Calculated properties

We ran r²SCAN+rVV10 on C10H10N2NaO4ReS2 [P-1] and found that its enthalpy of formation is -0.4 eV atom⁻¹.
When Nd3RuO7 [Amm2, #38] is calculated with r2SCAN meta-GGA, the enthalpy of formation is -2.9 eV atom⁻¹.
When Sr2AuAl3 [Fmmm, #69] is calculated with r2SCAN meta-GGA, the enthalpy of formation is -0.4 eV atom⁻¹.
When C9H10N4O3 [P-1, #2] is calculated with r²SCAN+rVV10, the enthalpy of formation is -0.2 eV atom⁻¹.
We ran r2SCAN meta-GGA on Mn6CN2 [P-31m, #162] and found that its enthalpy of formation is -0.3 eV atom⁻¹.
When SrCa2Br6 [C2/m, #12] is calculated with r²SCAN+rVV10, the enthalpy of formation is -2.3 eV atom⁻¹.
We ran r²SCAN+rVV10 on C7H5CuN3O2 [Pnma, #62] and found that its enthalpy of formation is -0.1 eV atom⁻¹.
When C16H12CdN2O8 [P2/c, #13] is calculated with r²SCAN+rVV10, the enthalpy of formation is -0.4 eV atom⁻¹.
When La2Sn5 [Cmmm, #65] is calculated with r2SCAN meta-GGA, the enthalpy of formation is -0.6 eV atom⁻¹.
We ran r2SCAN meta-GGA on Sc6Ge2As3Te [C2/m, #12] and found that its enthalpy of formation is -1.3 eV atom⁻¹.
We ran r2SCAN meta-GGA on VBO4 [I-4] and found that its enthalpy of formation is -2.5 eV atom⁻¹.
We ran r2SCAN meta-GGA on Ba12IrPd6 [R-3, #148] and found that its enthalpy of formation is -0.4 eV atom⁻¹.
When Cu2CrBr6 [C2/c] is calculated with r²SCAN+U+rVV10, the enthalpy of formation is -0.6 eV atom⁻¹.
We ran r2SCAN meta-GGA on MgPdCuAu [Pmmm] and found that its enthalpy of formation is -0.5 eV atom⁻¹.
We ran r2SCAN meta-GGA on KPb2IO6 [P2_1/c, #14] and found that its enthalpy of formation is -1.1 eV atom⁻¹.
When Y4In2O [I4/mmm, #139] is calculated with r2SCAN meta-GGA, the enthalpy of formation is -1.3 eV atom⁻¹.